First-principles data

Crystal; System; Functional; Remark; Base-10 logarithm of the per-site net rate in s⁻¹ at 150 °C, assuming no competing reactions; Base-10 logarithm of the per-site net rate in s⁻¹ at 250 °C, assuming no competing reactions; Base-10 logarithm of the per-site net rate in s⁻¹ at 350 °C, assuming no competing reactions
amorphous SiO₂ surface bearing 4.1 OH groups per nm²; "reaction O-[C4H12NSi]* + Hf(OtBu)4 → O-Hf(OtBu)3* + [C4H12NSi]OtBu (Hf(OtBu)4 = tetrakis(tert-butoxo)hafnium) at a full inhibitor layer of bis(dimethylamino)dimethylsilane (bound by SiMe2(NMe2)2 + H* → SiC4H12N* + C2H7N; 2.1 per nm²), lateral cell area 1.45 nm², under 10 Pa of gas"; transition-state theory on ωB97M-V//r2SCAN+rVV10; "not checked against measurements; crowded by its periodic images; one patch of a glass that a learned potential made; the slab has a lower form; with estimated vibrations"; -26.1; -22.3; -19.7